Calculations on orthorhombic SrZn2O3 [Immm] with DD-r2SCANH with spin-orbit coupling yield a difference between the lowest direct and fundamental band gaps (E_dir − Eg) in DD-r2SCANH of 0.67 eV.